CdZrCSe (P3m1) (on the lattice of MgZrCSe) was studied in HSE06@PBE, where its theoretical band gap equals 1.41 eV.

Within PBE, SnGe$_{3}$SSe$_{3}$ (#25) (P = 2 GPa) is found to have a theoretical band gap of 0.00 eV.

Cu$_{2}$SnSiO$_{4}$ (#164) was studied in PBE, where its theoretical band gap equals 0.00 eV.

Within PBE0@PBE, CuPt-ordered Ga$_{2}$PAs (+2% (0001) biaxial strain, out-of-plane dimension fixed) is found to have a theoretical band gap of 2.08 eV. When unstrained GaP0.5As0.5 (alloy, F-43m) is measured, the band gap is 2.05 eV.